double perovskite Ca2CoTeO6 | r²SCAN | net magnetic moment μ 0.00 μB/atom